DFT (LDA) run on WTaSe2Te2 [#156], I dopant on a Te site (next to 3 W), 25% I-doped finished: mean density of states in a window of roughly ±0.4 eV centred on E_F = 0.631 states/eV per atom
DFT-PBE run on PdPtCo2Si2 [#115], Cu dopant on a Co site (site 2 of 2), 25% Cu-doped finished: mean density of states in a window of roughly ±0.4 eV centred on E_F = 0.359 states/eV per atom
DFT-PBE run on A15 Nb3Os [Pm-3n], neutral Os vacancy, 32-atom cell finished: mean density of states in a window of roughly ±0.4 eV centred on E_F = 0.797 states/eV per atom
optB88-vdW run on Ba3P [#162], La dopant on a Ba site, 1 out of 18 finished: mean density of states in a window of roughly ±0.4 eV centred on E_F = 1.383 states/eV per atom
DFT-PBE run on cubic CoSe2 [Pa-3], Te substituting for Se, 6.25% Te finished: mean density of states in a window of roughly ±0.4 eV centred on E_F = 0.556 states/eV per atom, spin polarisation in the vicinity of the Fermi level = 15.86 %, total spin moment per cell = 6.672 Bohr magnetons, max. atomic spin moment m_s = 0.894 Bohr magnetons
DFT (LDA) run on B2 ZnY [#221] finished: mean density of states in a window of roughly ±0.4 eV centred on E_F = 0.932 states/eV per atom
RPBE run on hexagonal close-packed osmium, substitutional Ag impurity, 1 out of 36 finished: mean density of states in a window of roughly ±0.4 eV centred on E_F = 0.615 states/eV per atom
DFT (LDA) run on Ti4C3 [#166], P dopant on a C site (6-fold site), 1 out of 12 finished: mean density of states in a window of roughly ±0.4 eV centred on E_F = 0.646 states/eV per atom
PBE+D3(BJ) run on WTaS4 [#12] finished: mean density of states in a window of roughly ±0.4 eV centred on E_F = 0.403 states/eV per atom
SCAN run on WNbSe4 [#187], P dopant on a Se site (next to 3 W), 25% P-doped (remark: doubtful) finished: mean density of states in a window of roughly ±0.4 eV centred on E_F = 0.624 states/eV per atom
DFT-PBEsol run on L12 Pd3Cu finished: mean density of states in a window of roughly ±0.4 eV centred on E_F = 0.936 states/eV per atom, alloy formation energy referenced to the Fm-3m phases of palladium and copper = -65.73 meV per atom
DFT (LDA) run on Pb2Ag3Y3Si [#189] (remark: doubtful: the average over energy may be far from the value at the Fermi level itself, and can even change the other way) finished: mean density of states in a window of roughly ±0.4 eV centred on E_F = 0.260 states/eV per atom
DFT-PBE run on WMoGe2Si2 [P4mm], Cr substituting for W, 1 in 4 finished: mean density of states in a window of roughly ±0.4 eV centred on E_F = 0.200 states/eV per atom
DFT-PBEsol run on Al2Ru4NbTi [#123] finished: mean density of states in a window of roughly ±0.4 eV centred on E_F = 0.622 states/eV per atom
r2SCAN+rVV10 run on TiHfTe4 [#164], neutral vacant Te site (next to 3 Hf), simulation box of 24 atoms finished: mean density of states in a window of roughly ±0.4 eV centred on E_F = 0.433 states/eV per atom
DFT-PBE run on Al5CuMoW [#123], Hf dopant on a W site, 1 out of 4 finished: mean density of states in a window of roughly ±0.4 eV centred on E_F = 0.270 states/eV per atom
DFT-PBE run on Si4Ge3C [#215], Al dopant on a Si site, 25% Al-doped finished: mean density of states in a window of roughly ±0.4 eV centred on E_F = 0.270 states/eV per atom
DFT (r2SCAN) run on Ti2C (dititanium carbide) [#227], neutral vacant Ti site, simulation box of 24 atoms finished: mean density of states in a window of roughly ±0.4 eV centred on E_F = 0.644 states/eV per atom
DFT-PBEsol run on Al4Li5 [#164], Pb dopant on an Al site (next to 4 Al and 10 Li), 1 out of 16 finished: mean density of states in a window of roughly ±0.4 eV centred on E_F = 0.173 states/eV per atom
DFT (LDA) run on Mo4S4SeTe3 [P3m1], Cl substituting for S (site 3 of 4), 8.33% Cl (remark: doubtful) finished: mean density of states in a window of roughly ±0.4 eV centred on E_F = 0.163 states/eV per atom
DFT-PBEsol run on δ′-niobium mononitride, neutral N self-interstitial, simulation box of 36 atoms finished: mean density of states in a window of roughly ±0.4 eV centred on E_F = 0.207 states/eV per atom
DFT-PBEsol run on TiHf4N5 [#139], Nb dopant on a Hf site (site 2 of 2), 1 out of 20 finished: mean density of states in a window of roughly ±0.4 eV centred on E_F = 0.338 states/eV per atom
DFT-PBEsol run on AuPd [#166], Ag dopant on an Au site, biaxial ε_∥ = +0.8% in (0001) ({111} in cubic indices), 6.25% Ag (remark: doubtful) finished: mean density of states in a window of roughly ±0.4 eV centred on E_F = 0.655 states/eV per atom
r2SCAN+rVV10 run on TaWS3Se [#156], neutral Ta self-interstitial, simulation box of 24 atoms finished: mean density of states in a window of roughly ±0.4 eV centred on E_F = 0.300 states/eV per atom